| Crystal | Case | Theory | Remark | Rigid-band blue shift of the absorption edge of the undoped host at the same electron density [eV] | Electron effective mass from the plasma frequency (undoped host, rigid bands, same n) [m0] | Unscreened plasma energy of the undoped host in the rigid-band approximation at the same electron concentration [eV] |
|---|---|---|---|---|---|---|
| I-doped SnO₂ (P42/mnm, 2.08% of O sites substituted, 1.1×10²¹ cm⁻³) | periodic neutral doping, host r2SCAN lattice, single mirror plane at the site, without spin-orbit coupling | TASK on r2SCAN geometries | the same calculation in HSE06 missed its lab check; another form is close in energy, and other methods may prefer it | 1.405 | 0.414 | 1.96 |
| C2/m β-Ga₂O₃ with 4.17% Ta-for-Ga substitution (1.6×10²¹ dopants per cm³) | ordered neutral dopants, site CN = 6 (O neighbors), undoped-host lattice (r2SCAN), site sym. m, w/o SOC | r²SCAN | the same calculation in HSE06 missed its lab check | 1.370 | 0.485 | 2.12 |
| CdSe:Br (wurtzite, P6₃mc) with Br replacing 1.39% of the Se atoms (2.4×10²⁰ cm⁻³) | neutral dopants in a periodic supercell, lattice constants fixed at the undoped r2SCAN+rVV10 values, without SOC | r²SCAN | the same calculation in HSE06 missed its lab check | 0.905 | 0.260 | 1.14 |
| Br_Se-substituted γ-InSe (R3m) at an Br fraction of 3.12% on the Se site, 5.3×10²⁰ cm⁻³ | layered bulk, periodic neutral impurities, site with 3 In neighbors in the layer's upper half (z), cell held at the host r2SCAN+rVV10 lattice, point group 3m at the dopant, SOC neglected | r2SCAN on r2SCAN+rVV10 geometries | the same calculation in HSE06 missed its lab check; another form is close in energy, and other methods may prefer it | 0.881 | 0.345 | 1.46 |